First-principles data

WMoSTe3 (P2_1/m, monoclinic), isolated sheet, number of layers: 1 by rev-vdW-DF2 → absorptance of the freestanding film at 589 nm 14.96 %, absorptance of the freestanding film at 193 nm 8.486 %
boron monoselenide (R-3m, rhombohedral), isolated sheet, thickness of 4 layers by HSE06+D3(BJ) → absorptance of the freestanding film at 589 nm 0.000 %, absorptance of the freestanding film at 193 nm 45.89 %
Zn2HfO4 (010) (Pbam, orthorhombic), film thickness 4.8 Å by DFT (r2SCAN) → absorptance of the freestanding film at 589 nm 0.000 %, absorptance of the freestanding film at 193 nm 7.635 %
HfSSe (P2_1/m, monoclinic), isolated sheet, thickness of 2 layers by rev-vdW-DF2 → absorptance of the freestanding film at 589 nm 23.20 %, absorptance of the freestanding film at 193 nm 25.82 %
SiN2 (Pa-3), (001) surface, 8.9 Å film by hybrid DFT (HSE06) → absorptance of the freestanding film at 589 nm 0.000 %, absorptance of the freestanding film at 193 nm 2.645 %